{"compound": "CaPb3Mo2O10", "space_group": "Pmm2", "method": "rev-vdW-DF2", "strong-absorption edge at α = 10 × 10⁴ cm⁻¹ [eV]": 2.517, "reflectance at 589 nm [%]": 20.47, "RI at 589 nm": 2.653, "k (589 nm)": 0.001, "RI at 193 nm": 2.244, "k (193 nm)": 1.422}
{"compound": "Zr3TiO8 (zirconium titanium oxide)", "space_group": "Pm", "method": "HSE06", "strong-absorption edge at α = 10 × 10⁴ cm⁻¹ [eV]": 5.133, "reflectance at 589 nm [%]": 11.35, "RI at 589 nm": 2.016, "k (589 nm)": 0.000, "RI at 193 nm": 2.458, "k (193 nm)": 0.592}
{"compound": "B2AsP", "space_group": "P-4m2", "method": "PBEsol", "strong-absorption edge at α = 10 × 10⁴ cm⁻¹ [eV]": 3.391, "reflectance at 589 nm [%]": 29.69, "RI at 589 nm": 3.394, "k (589 nm)": 0.029, "RI at 193 nm": 2.355, "k (193 nm)": 3.671}
{"compound": "CsHg2TlTe4 (cesium mercury thallium telluride)", "space_group": "I222", "method": "HSE06", "strong-absorption edge at α = 10 × 10⁴ cm⁻¹ [eV]": 2.215, "reflectance at 589 nm [%]": 31.57, "RI at 589 nm": 3.556, "k (589 nm)": 0.172, "RI at 193 nm": 1.773, "k (193 nm)": 1.631}
{"compound": "SiSbTe2S", "space_group": "P1", "method": "r2SCAN+D3(BJ)", "strong-absorption edge at α = 10 × 10⁴ cm⁻¹ [eV]": 1.558, "reflectance at 589 nm [%]": 44.71, "RI at 589 nm": 4.398, "k (589 nm)": 1.637, "RI at 193 nm": 1.521, "k (193 nm)": 1.950}
{"compound": "BaAlSiH", "space_group": "P3m1", "method": "PBEsol", "strong-absorption edge at α = 10 × 10⁴ cm⁻¹ [eV]": 1.305, "reflectance at 589 nm [%]": 50.06, "RI at 589 nm": 4.703, "k (589 nm)": 2.269, "RI at 193 nm": 1.106, "k (193 nm)": 1.811}
{"compound": "BeHg2PbS4", "space_group": "P-42m", "method": "PBEsol", "strong-absorption edge at α = 10 × 10⁴ cm⁻¹ [eV]": 1.551, "reflectance at 589 nm [%]": 33.07, "RI at 589 nm": 3.586, "k (589 nm)": 0.633, "RI at 193 nm": 1.719, "k (193 nm)": 1.709}
{"compound": "Cd2Hg2Mg3Zn3Se10", "space_group": "Pm", "method": "PBEsol", "strong-absorption edge at α = 10 × 10⁴ cm⁻¹ [eV]": 2.392, "reflectance at 589 nm [%]": 25.11, "RI at 589 nm": 2.968, "k (589 nm)": 0.328, "RI at 193 nm": 2.090}
{"compound": "Ba3SiO5", "space_group": "P-43m", "method": "r2SCAN", "strong-absorption edge at α = 10 × 10⁴ cm⁻¹ [eV]": 5.407, "reflectance at 589 nm [%]": 9.301, "RI at 589 nm": 1.878, "k (589 nm)": 0.000, "RI at 193 nm": 2.115, "k (193 nm)": 0.392}
{"compound": "Ga2AlIn3N6 (gallium aluminum indium nitride)", "space_group": "P1", "method": "HSE06", "strong-absorption edge at α = 10 × 10⁴ cm⁻¹ [eV]": 3.044, "reflectance at 589 nm [%]": 20.22, "RI at 589 nm": 2.584, "k (589 nm)": 0.331, "RI at 193 nm": 2.588, "k (193 nm)": 1.044}
{"compound": "wurtz-stannite Ag2CdGeS4", "method": "CAM-B3LYP", "strong-absorption edge at α = 10 × 10⁴ cm⁻¹ [eV]": 5.080, "reflectance at 589 nm [%]": 13.09, "RI at 589 nm": 2.134, "k (589 nm)": 0.000, "RI at 193 nm": 2.723, "k (193 nm)": 0.422}
{"compound": "ZrTi2Pd3GeSi2", "space_group": "Cm", "method": "optPBE-vdW", "strong-absorption edge at α = 10 × 10⁴ cm⁻¹ [eV]": 1.457, "reflectance at 589 nm [%]": 60.01, "RI at 589 nm": 4.893, "k (589 nm)": 3.771, "RI at 193 nm": 1.210, "k (193 nm)": 2.586}
{"compound": "Sr2Te3Se3", "space_group": "Cm", "method": "WC", "strong-absorption edge at α = 10 × 10⁴ cm⁻¹ [eV]": 1.211, "reflectance at 589 nm [%]": 53.19, "RI at 589 nm": 5.003, "k (589 nm)": 2.592, "RI at 193 nm": 1.518, "k (193 nm)": 1.711}
{"compound": "Ag2SiS3", "space_group": "Cmc21", "method": "r2SCAN", "strong-absorption edge at α = 10 × 10⁴ cm⁻¹ [eV]": 2.822, "reflectance at 589 nm [%]": 22.75, "RI at 589 nm": 2.824, "k (589 nm)": 0.006, "RI at 193 nm": 2.324, "k (193 nm)": 1.436}
{"compound": "delafossite CuGaO2", "space_group": "R-3m", "method": "PBEsol", "strong-absorption edge at α = 10 × 10⁴ cm⁻¹ [eV]": 2.565, "reflectance at 589 nm [%]": 22.61, "RI at 589 nm": 2.813, "k (589 nm)": 0.014, "RI at 193 nm": 1.686, "k (193 nm)": 1.072}
{"compound": "MgCdHf2Ti2O10", "space_group": "Cm", "method": "HSE06", "strong-absorption edge at α = 10 × 10⁴ cm⁻¹ [eV]": 5.069, "reflectance at 589 nm [%]": 11.34, "RI at 589 nm": 2.015, "k (589 nm)": 0.000, "RI at 193 nm": 2.088, "k (193 nm)": 0.677}
{"compound": "Mg2Ga4SnGeN8", "space_group": "Amm2", "method": "SCAN", "strong-absorption edge at α = 10 × 10⁴ cm⁻¹ [eV]": 3.384, "reflectance at 589 nm [%]": 18.73, "RI at 589 nm": 2.512, "k (589 nm)": 0.173, "RI at 193 nm": 2.518, "k (193 nm)": 1.233}
{"compound": "Ca6Si2NF", "space_group": "Fm-3m", "method": "LDA", "strong-absorption edge at α = 10 × 10⁴ cm⁻¹ [eV]": 0.874, "reflectance at 589 nm [%]": 42.03, "RI at 589 nm": 3.542, "k (589 nm)": 1.952, "RI at 193 nm": 0.777, "k (193 nm)": 1.273}
{"compound": "Sc2VAsO8", "space_group": "I-4m2", "method": "PBEsol", "strong-absorption edge at α = 10 × 10⁴ cm⁻¹ [eV]": 3.703, "reflectance at 589 nm [%]": 15.21, "RI at 589 nm": 2.278, "k (589 nm)": 0.000, "RI at 193 nm": 2.384}
{"compound": "Ga3AlAs3Sb", "space_group": "Cm", "method": "HSE06", "strong-absorption edge at α = 10 × 10⁴ cm⁻¹ [eV]": 2.442, "reflectance at 589 nm [%]": 33.94, "RI at 589 nm": 3.780, "k (589 nm)": 0.205, "RI at 193 nm": 1.512, "k (193 nm)": 2.856}
{"compound": "BiSbOS2", "space_group": "Cmc21", "method": "r2SCAN", "strong-absorption edge at α = 10 × 10⁴ cm⁻¹ [eV]": 2.244, "reflectance at 589 nm [%]": 36.14, "RI at 589 nm": 3.986, "RI at 193 nm": 1.277, "k (193 nm)": 2.065}
{"compound": "In4HfSn2O12 (indium hafnium tin oxide)", "space_group": "P1", "method": "DSH", "strong-absorption edge at α = 10 × 10⁴ cm⁻¹ [eV]": 5.238, "reflectance at 589 nm [%]": 10.05, "RI at 589 nm": 1.928, "k (589 nm)": 0.000, "RI at 193 nm": 2.265, "k (193 nm)": 0.361}
{"compound": "In2AlGaO6 (indium aluminum gallium oxide)", "space_group": "Cm", "method": "TASK", "strong-absorption edge at α = 10 × 10⁴ cm⁻¹ [eV]": 5.109, "reflectance at 589 nm [%]": 7.509, "RI at 589 nm": 1.755, "k (589 nm)": 0.000, "RI at 193 nm": 1.912, "k (193 nm)": 0.293}
{"compound": "GaAlSbAs", "space_group": "P1", "method": "TASK", "strong-absorption edge at α = 10 × 10⁴ cm⁻¹ [eV]": 2.585, "reflectance at 589 nm [%]": 29.56, "RI at 589 nm": 3.376, "k (589 nm)": 0.152, "RI at 193 nm": 1.484, "k (193 nm)": 2.701}
{"compound": "Bi2OS2", "space_group": "P4/nmm", "method": "rev-vdW-DF2", "strong-absorption edge at α = 10 × 10⁴ cm⁻¹ [eV]": 1.453, "reflectance at 589 nm [%]": 46.07, "RI at 589 nm": 4.162, "k (589 nm)": 2.055, "RI at 193 nm": 1.018, "k (193 nm)": 1.817}
{"compound": "Ga2Al3InN6 (gallium aluminum indium nitride)", "space_group": "P1", "method": "r2SCAN", "strong-absorption edge at α = 10 × 10⁴ cm⁻¹ [eV]": 4.084, "reflectance at 589 nm [%]": 15.95, "RI at 589 nm": 2.330, "k (589 nm)": 0.000, "RI at 193 nm": 2.950, "k (193 nm)": 0.965}
{"compound": "Bi2YInO6 (bismuth yttrium indium oxide)", "space_group": "Pc", "method": "PBEsol", "strong-absorption edge at α = 10 × 10⁴ cm⁻¹ [eV]": 3.202, "reflectance at 589 nm [%]": 20.81, "RI at 589 nm": 2.678, "k (589 nm)": 0.000, "RI at 193 nm": 1.991, "k (193 nm)": 1.623}
{"compound": "SnSO", "space_group": "P213", "method": "TPSS", "strong-absorption edge at α = 10 × 10⁴ cm⁻¹ [eV]": 1.955, "reflectance at 589 nm [%]": 29.82, "RI at 589 nm": 3.313, "RI at 193 nm": 2.508, "k (193 nm)": 1.853}
{"compound": "HfTi2GeO8", "space_group": "Cmmm", "method": "PBEsol", "strong-absorption edge at α = 10 × 10⁴ cm⁻¹ [eV]": 3.114, "reflectance at 589 nm [%]": 21.66, "RI at 589 nm": 2.741, "k (589 nm)": 0.005, "RI at 193 nm": 2.487, "k (193 nm)": 1.341}
{"compound": "HfO2 (hafnium oxide)", "space_group": "Pca2_1", "system": "substitutional magnesium on the hafnium site (Mg_Hf), substitution level 1/8", "method": "r2SCAN", "strong-absorption edge at α = 10 × 10⁴ cm⁻¹ [eV]": 0.838, "reflectance at 589 nm [%]": 11.49, "RI at 589 nm": 1.968, "k (589 nm)": 0.290, "RI at 193 nm": 2.692, "k (193 nm)": 0.544}
{"compound": "Si2AsNO", "space_group": "P2_1", "method": "TM", "strong-absorption edge at α = 10 × 10⁴ cm⁻¹ [eV]": 3.074, "reflectance at 589 nm [%]": 21.73, "RI at 589 nm": 2.746, "k (589 nm)": 0.000, "RI at 193 nm": 1.859, "k (193 nm)": 1.590}
{"compound": "GeSiN2O", "space_group": "Cc", "method": "r2SCAN", "strong-absorption edge at α = 10 × 10⁴ cm⁻¹ [eV]": 5.851, "reflectance at 589 nm [%]": 9.546, "RI at 589 nm": 1.894, "k (589 nm)": 0.000, "RI at 193 nm": 2.449, "k (193 nm)": 0.447}